{"formula": "VNi", "sg": "Cmmm", "case": "on the lattice of VRh", "xc": "HSE06 hybrid DFT", "remark": "without LO-TO splitting", "top optical phonon [cm-1]": 239}
{"formula": "Sn7C", "sg": "Pm", "xc": "DFT (PBEsol)", "remark": "without LO-TO splitting", "top optical phonon [cm-1]": 523}